compound  symmetry  system  functional  result  lab value
Ti3Nb3HgIn  R3, no. 146  -  DFT (PBEsol)  volume per atom 17.6 Å3/atom  -
HgZrP2O8  I-4m2, no. 119  temperature: 300  Boltzmann equation in PET-MAD (on a structure that the potential relaxed and DFT didn't)  mean lattice thermal conductivity κL at room temperature (BTE, machine learning potential) 5.40 W/mK; maximum directional lattice thermal conductivity κ_lat at room temperature (BTE with MLIP force constants) 7.20 W/mK; LTC in the most thermally resistive direction at room temperature from the phonon Boltzmann equation with MLIP force constants 4.50 W/mK; ratio of κL along the most conductive direction to that along the least conductive at room temperature (Boltzmann transport, ML interatomic potential) 1.60; κL,avg (300 K, isotopically pure, BTE, MLIP) 5.50 W/mK; phonon ⟨Γ/ω⟩ at room temperature (MLIP, BTE) 1.8 %  -
La3Cu3Sb4  I-43d, no. 220  -  a learned potential, quasi-harmonic to first order, on a structure that the potential relaxed and DFT didn't  linear thermal expansion coefficient αc at room temperature calculated with a machine learning interatomic potential 12.3 10⁻⁶/K  -
anatase HfO2  -  -  r2SCAN meta-GGA  E_f -3.77 eV atom⁻¹  HfO2 (monoclinic, P21/c): formation enthalpy -1113 kJ/mol (298 K)
Al2O2(O2)  C2/m, no. 12  -  HSE06 hybrid DFT  E_f -2.43 eV atom⁻¹  -
wolframite-type ScTaO4  -  -  r2SCAN+rVV10  E_f -3.53 eV atom⁻¹  -
Bi2HgS4  Fd-3m, no. 227  -  r2SCAN+D4  largest principal effective mass of holes 1.62 m_0; energy separation between the highest and second-highest valence bands at the VBM k-point 0.00 eV; Nv*K* (holes) 7.4  -
YRhH4  C2/m, no. 12  -  r2SCAN meta-GGA  computed VBM–CBM gap 0.00 eV  -